Computed values

compound, case, method, remark, cc component of the optical mass tensor for undoped host bands rigidly filled to the same electron density [m₀], in-plane (⊥ c) electron optical mass for the rigid-band host at equal carrier concentration [m₀]
"GaN (hexagonal, P63mc) with 2.78% Ge occupancy on the Ga site (1.2×10²¹ cm⁻³)", "periodic array of neutral dopants, at the undoped r2SCAN lattice, no spin-orbit coupling", LAK on r2SCAN geometries, the same calculation in HSE06 missed its lab check, 0.427, 0.478